rev-vdW-DF2 run on ordered WS0.25Se1.75 (Cm, #8), two-dimensional (2D) nanosheet, 1-layer-thick film finished: hole mass (harmonic mean over directions) = 0.453 m_e
r2SCAN meta-GGA run on Li2GaAlO4 (C2/m) finished: hole mass (harmonic mean over directions) = 1.176 m_e